clean (110) surface of tungsten, Mo(CO)6 adsorbed on a full inhibitor layer of butylamine (bound by BuNH2 → C4H10N* + ½ H2; 6.1 per nm²), simulation cell cross-section 1.48 nm² by optB88-vdW//r2SCAN+rVV10 (remark: not checked against measurements) -> molecular ΔE_ads (negative for binding) -0.45 eV
non-crystalline In–Ga–Zn oxide with [In]:[Ga]:[Zn] = 3:1:1, In atom (neighbours O at 2.10, 2.18, 2.18, 2.22, 2.25 and 2.34 Å; nearest metal Zn at 2.98 Å; 3.66 Å from the defect) at interstitial H (charge 0; as H on metal; nearest metals Zn at 1.7 Å, In at 1.9 Å, In at 3.4 Å, In at 3.5 Å and Zn at 3.6 Å) by HSE06 on r2SCAN geometries (remark: a learned potential made the glass; the structure isn't a minimum in HSE06; this form is never the stable one in HSE06) -> atomic s spin population ρ_s in the PAW sphere -0.002 electrons, p-projected spin density integrated over the atomic PAW sphere -0.002 electrons, d-orbital spin population in the atom's PAW sphere 0.001 electrons
reaction cod* → cyclo[CH2CH2CHCHCH2CHCHCH]* + H* on IrAl(110), cod: 1,5-cyclooctadiene by non-spin-polarized r2SCAN+rVV10//rev-vdW-DF2 in VASP (remark: the same calculation in rev-vdW-DF2 missed its lab check; these minima needn't be the lowest) -> forward reaction barrier relative to the local minimum directly before the TS 0.820 eV, E_TS − E(local minimum just after the TS) 0.663 eV
Ge, Nb substitutional, spin magnetic moments of 1 and 2 μB in charge states 0 and -1, respectively by HISS (remark: such values missed their lab check) -> reorganization energy in charge state 0, from the optimized geometry of charge state -1 0.03 eV, Huang-Rhys parameter for charge state 0, from the relaxed geometry of charge state -1 2.1, ħω_eff, charge state q = 0, along the 0/-1 configuration coordinate 16 meV, reorganization energy in charge state -1, from the optimized geometry of charge state 0 0.03 eV, Huang-Rhys parameter for charge state -1, from the relaxed geometry of charge state 0 2.1, ħω_eff, charge state q = -1, along the 0/-1 configuration coordinate 17 meV
aqueous cleavage of the Hf-O bond of Hf(OH)3-OAl(OH)2(H2O) (a cluster model of doped or mixed HfO2) by H2O2 (keeping its O-O bond), explicit solvation by 3 further H2O, 1 mol dm⁻³ etchant, mechanism in which the metal first coordinates the new ligand by PBE0-D3(BJ)/SMD//B3LYP-D4 (remark: this method missed its lab check; includes the metal's uptake of water; the metal may hold too few waters; forms with a further bridge, which can be much lower, were left out) -> free energy of the pre-reaction complex with respect to the isolated reactants at 25 °C -71.2 kJ mol⁻¹, ΔG_TS1 relative to the sum of the isolated reactants (Hf–O bond making, T = 25 °C) -29.0 kJ mol⁻¹, G_rel of the 1st intermediate (intact bond, new metal-bound group other than H2O, T = 25 °C, referenced to separated reactants) -57.1 kJ mol⁻¹, Gibbs free energy change from the isolated reactants to the second transition state (hydrogen transfer) at 25 °C -46.9 kJ mol⁻¹, Gibbs free energy of the second intermediate (bond intact, new non-water ligand on the metal) relative to the separated reactants at 25 °C -75.5 kJ mol⁻¹, Gibbs free energy of the third transition state (Hf–O bond formation with 3 H transfers) relative to the separated reactants at 25 °C -53.6 kJ mol⁻¹
Yb-doped orthorhombic Pbcn HfO2 with 6.25% of cation sites doped and charge-compensating O vacancies on 1.56% of O sites, σ = 0, single SQS configuration, Hf30Yb2O63 by r2SCAN+rVV10 -> average Bader charge of Yb 2.22 e, average Bader charge of Hf 2.73 e, average Bader charge of O -1.37 e
monoclinic HfO2 [P2_1/c, monoclinic], Cr on the Hf site by G₀W₀@r2SCAN + r2SCAN relaxation energies (remark: less sure for a partly filled d or f shell; the host's gap may be too narrow; not converged with the cell's size; not checked against measurements) -> (+/2+) thermodynamic transition level above the valence band edge 0.82 eV
rutile SnO2, Fe on the Sn site, charge 0, spin 2, about D2h symmetry, nucleus: Sn with 6 O at 2.05 to 2.11 Å, 3.16 Å from the atom with the most spin, mean of 2 alike by PBEsol on HSE06 geometries (remark: the isotropic part lacks core polarization) -> isotropic ¹¹⁹Sn hyperfine coupling constant A_iso -58.7 MHz, A_dip(¹¹⁹Sn) (A∥ = A_iso + 2A_dip) -3.10 MHz
H-terminated Si0.5Ge0.5(100)-(2×1) with one H per dimer atom, etch step (*Ge)2(*SiH)GeH + Br(g) → (*Ge)2(*SiH)Ge• + HBr(g) (Br• taking H), supercell cross-section 1.22 nm² by HSE06-D3(BJ)//r2SCAN+rVV10 (remark: not checked against measurements; one random arrangement of the alloy; without the halogen atom's spin-orbit coupling) -> relative energy of the separated products (separated reactants = 0) -0.81 eV, energy of reaction from infinitely separated reactants to surface-bound products prior to desorption -1.13 eV
amorphous SiO2 surface with an F coverage of 4.1 nm⁻², reaction Si* + F* + SiI4(g) → SiI* + SiFI3(g) at a top Si atom (originally bonded to 3 O and 1 F), 1.45 nm^2 surface supercell by ωB97M-V//r2SCAN+rVV10 (remark: not checked against measurements; one patch of a glass that a learned potential made) -> reaction energy of the ligand's uptake 0.20 eV
HfO2/SiO2 on Si0.5Ge0.5(001) strained to Si, Si atom (bonded to 4 O at 1.62 to 1.63 Å; 2.4 Å into the amorphous SiO2 from the Si0.5Ge0.5/SiO2 interface at the channel's lower face) in a stack by r2SCAN ΔSCF on HSE06 geometries (remark: atoms' shifts narrowly missed their lab check; one small model of the interface; the alloy is an ordered stand-in; the frozen core made Si's shifts 12% too large in test molecules; includes this model's interface dipole) -> E_B − ⟨E_B⟩ for Si 2p (average taken inside the Si0.5Ge0.5) 3.91 eV
amorphous TiO2 surface with an OH density of 4.1 nm⁻², reaction O-H* + MoOF4 → O-MoOF3* + HF, surface cell area 1.46 nm², p = 10 Pa by transition-state theory on rev-vdW-DF2//r2SCAN+rVV10 (remark: not checked against measurements; one patch of a glass that a learned potential made) -> Arrhenius desorption energy E_des of the gaseous product, T = 250 °C 0.36 eV, log10 k in s⁻¹ for the product desorption step at 250 °C 12.5